Simulation summary

We ran r2SCAN+rVV10 shifted to the HSE06 gap on Cd2AsBr (I-42d) and found that its refractive index n (λ → ∞) is 2.54, its ε_∞ is 6.43, its refractive index n (λ = 589 nm) is 2.80, its long-wavelength birefringence is 0.111, its Δn at 589 nm is 0.207 and its absorption threshold for vertical transitions at α = 1 μm⁻¹ is 1.49 eV.

When ScZnGa2 (Cmcm) is calculated with DFT (r2SCAN), the real part of the dielectric function at 633 nm is 3.6 and the imaginary permittivity ε″ at 633 nm is 25.

When Co2Pd3 (R-3m) is calculated with r2SCAN + SOC, the orbital contribution to the Co magnetic moment with spins oriented along the c axis is 0.087 μ_B and the orbital moment of Co for a-axis magnetisation is 0.080 μ_B.

When Sc2WRh5B2 (P4/mbm) is calculated with DFT (r2SCAN), the ⟨ε_2^inter⟩ (800–2500 nm) is 25.

We ran DFT (r2SCAN) on ZrPtZn5 (P4/mmm) and found that its ρλ along the worst axis is 16.6 ×10⁻¹⁶ Ω m².

We ran DFT (r2SCAN) on LaAgZn3 (P63/mmc) and found that its real part of the dielectric function at 633 nm is -7.7 and its imaginary permittivity ε″ at 633 nm is 17.

We ran DFT (r2SCAN) on ZrCoZnIn (F-43m) and found that its average atomic basin volume of zirconium from Bader analysis is 14.8 Å^3, its average atomic basin volume of cobalt from Bader analysis is 16.8 Å^3, its average atomic basin volume of zinc from Bader analysis is 15.6 Å^3 and its average atomic basin volume of indium from Bader analysis is 18.8 Å^3.

When TbPS (Pnma) is calculated with r2SCAN shifted to the HSE06 gap (remark: 4f levels left out), the computed absorption threshold measured from the band-gap energy is 0.56 eV, the absorption threshold for vertical transitions at α = 10 μm⁻¹ is 2.65 eV, the direct contribution to the absorption coefficient at 589 nm is 6.2 per μm and the ideal PCE at 0.5 μm absorber thickness (direct transitions only) is 23.3 %.

When Sc3HfIn (P21/m) is calculated with DFT (r2SCAN), the average atomic basin volume of scandium from Bader analysis is 15.3 Å^3, the average atomic basin volume of hafnium from Bader analysis is 32.1 Å^3 and the average atomic basin volume of indium from Bader analysis is 36.9 Å^3.

We ran DFT (r2SCAN) on Sr2RhPtN (P4/mmm) and found that its plasma frequency is 2.40 eV, its rms electron group velocity at E_F is 5.26 ×10⁵ m/s, its product of electrical resistivity ρ and carrier mean free path λ is 48.4 ×10⁻¹⁶ Ω m², its smallest intraband plasma frequency is 1.54 eV, its max. plasma freq. is 3.54 eV and its ρ_0λ along the best axis is 23.4 ×10⁻¹⁶ Ω m².

When Ba2AuSe (Cmcm) is calculated with r2SCAN+rVV10, the single-crystal elastic constant C11 is 58.0 GPa, the single-crystal elastic constant C12 is 20.0 GPa, the single-crystal elastic constant C13 is 31.7 GPa, the single-crystal elastic constant C22 is 46.9 GPa, the single-crystal elastic constant C23 is 26.2 GPa and the single-crystal elastic constant C33 is 57.3 GPa.

We ran DFT (r2SCAN) on La2Pd3Al4Si (P-4m2) and found that its distance between the nearest palladium and aluminum atoms is 2.49 Å, its distance between the nearest aluminum and silicon atoms is 2.58 Å and its distance between the nearest lanthanum and aluminum atoms is 3.30 Å.

When SrBi2Cu2O4Te2 (I4/mmm) is calculated with hybrid DFT (HSE06), the computed electronic band gap is 0.00 eV.

When La2GeBr2 (R-3m) is calculated with r2SCAN + SOC, the spin-splitting energy ΔE (VB) is 0.00 meV, the spin-splitting parameter α of the valence band is 0.00 eV Å, the SOC-induced conduction-band spin splitting is 0.00 meV and the k-linear conduction-band spin-splitting coefficient is 0.00 eV Å.

We ran DFT (r2SCAN) on Ca4PtAu3 (Pmm2) and found that its distance between the nearest platinum and gold atoms is 2.83 Å, its d_NN(Au–Au) is 2.85 Å, its distance between the nearest calcium and platinum atoms is 2.94 Å and its distance between the nearest calcium and gold atoms is 3.03 Å.

We ran r2SCAN+rVV10 on ZnInSnSe4 (Imma) and found that its average atomic basin volume of zinc from Bader analysis is 15.5 Å^3, its average atomic basin volume of indium from Bader analysis is 16.6 Å^3, its average atomic basin volume of tin from Bader analysis is 19.1 Å^3 and its average atomic basin volume of selenium from Bader analysis is 31.1 Å^3.

We ran DFT (r2SCAN) on Zr2MnGa2 (P4/mbm) and found that its d_NN(Ga–Ga) is 2.51 Å, its distance between the nearest manganese and gallium atoms is 2.65 Å and its distance between the nearest zirconium and gallium atoms is 2.75 Å.

We ran DFT (r2SCAN) on Y3AgAu2In3 (P-62m) and found that its average partial charge on yttrium by Bader partitioning is 1.72 e, its average partial charge on silver by Bader partitioning is -0.96 e, its average partial charge on gold by Bader partitioning is -1.79 e and its average partial charge on indium by Bader partitioning is -0.21 e.

When ScTaPt2 (Amm2) is calculated with DFT (r2SCAN), the average partial charge on scandium by Bader partitioning is 1.63 e, the average partial charge on tantalum by Bader partitioning is 1.38 e and the average partial charge on platinum by Bader partitioning is -1.50 e.

When CaPtAuAl2 (P4/nmm) is calculated with DFT (r2SCAN), the 3d-projected local density of states at the Fermi level per eV per calcium atom is 0.53, the 5d-projected local density of states at the Fermi level per eV per platinum atom is 0.26, the 5d-projected local density of states at the Fermi level per eV per gold atom is 0.10 and the 3p-projected local density of states at the Fermi level per eV per aluminum atom is 0.61.

We ran r2SCAN+U on Rb2CuCl4·2H2O (P42/mnm) and found that its average atomic basin volume of rubidium from Bader analysis is 26.7 Å^3, its average atomic basin volume of copper from Bader analysis is 10.9 Å^3, its average atomic basin volume of oxygen from Bader analysis is 17.4 Å^3, its average atomic basin volume of hydrogen from Bader analysis is 1.9 Å^3 and its average atomic basin volume of chlorine from Bader analysis is 31.5 Å^3.

When CsY2Ag3S5 (Cmcm) is calculated with r2SCAN + SOC, the spin-splitting energy ΔE (VB) is 0.00 meV, the spin-splitting parameter α of the valence band is 0.00 eV Å, the SOC-induced conduction-band spin splitting is 0.00 meV and the k-linear conduction-band spin-splitting coefficient is 0.00 eV Å.

We ran r2SCAN+U on CsLaCoO4 (P21/m) and found that its magnetic moment per atom is 0.00 μ_B/atom.

When Ta2Co12P7 (P-6) is calculated with DFT (r2SCAN), the rigidity modulus is 112 GPa, the Young's modulus is 292 GPa, the Poisson ratio (ν) is 0.30, the calculated density is 9.13 g cm⁻³, the bulk modulus (K) is 247 GPa and the A_U is 0.03.